DFT results

Compound & Symmetry & Case & Functional & Result \\
\hline
Ga3 In1 N4 & No. 160 & keeping the InAl3N4 lattice & DFT (r2SCAN) & G_Hill 86.79 GPa; polycrystalline Young's modulus (Hill) 231.6 GPa; C11 376.2 GPa; C12 164.9 GPa; C13 142.2 GPa \\
B2 Co2 Sr1 & No. 70 & - & PET-OMat-S (machine-learned potential) & G_Hill 62.45 GPa; polycrystalline Young's modulus (Hill) 162.3 GPa; ν_H 0.300; speed of sound (longitudinal, polycrystalline) 6.147 km/s; transverse wave speed c_T in a polycrystalline solid 3.288 km/s; Debye temperature (elastic) 464.3 K \\
Cr3 Ni2 Y1 & No. 191 & - & PET-OMat-S (machine-learned potential) & G_Hill 49.89 GPa; polycrystalline Young's modulus (Hill) 128.9 GPa; C11 144.4 GPa; C12 74.07 GPa; C13 69.80 GPa; C33 228.7 GPa \\
Hf3Co8Au & R3m & - & MACE-MPA-0 (machine-learned potential) & G_Hill 66.43 GPa; polycrystalline Young's modulus (Hill) 177.4 GPa; C11 275.1 GPa; C12 138.1 GPa; C13 130.6 GPa; C33 271.4 GPa \\
Ag1 In1 Se4 Zn2 & No. 6 & - & DFT (PBEsol) & G_Hill 18.51 GPa; polycrystalline Young's modulus (Hill) 50.13 GPa; ν_H 0.354; speed of sound (longitudinal, polycrystalline) 3.826 km/s; transverse wave speed c_T in a polycrystalline solid 1.819 km/s; Debye temperature (elastic) 208.8 K \\
Br2 Cr1 & No. 12 & - & r²SCAN+rVV10 & G_Hill 10.67 GPa; polycrystalline Young's modulus (Hill) 27.20 GPa; largest local spin magnetic moment μ_spin 3.681 μ_B; ν_H 0.275 \\
Ca1 O5 Se2 & No. 15 & - & MACE-MPA-0+D3(BJ) (machine-learned potential) & G_Hill 17.72 GPa; polycrystalline Young's modulus (Hill) 45.38 GPa; ν_H 0.280; speed of sound (longitudinal, polycrystalline) 4.021 km/s; transverse wave speed c_T in a polycrystalline solid 2.222 km/s; Debye temperature (elastic) 292.0 K \\
Al4 Ir5 Ru1 Ta2 & No. 139 & - & MACE-MPA-0 (machine-learned potential) & G_Hill 127.3 GPa; polycrystalline Young's modulus (Hill) 328.6 GPa; C11 422.4 GPa; C12 190.2 GPa; C13 186.3 GPa; C33 380.3 GPa \\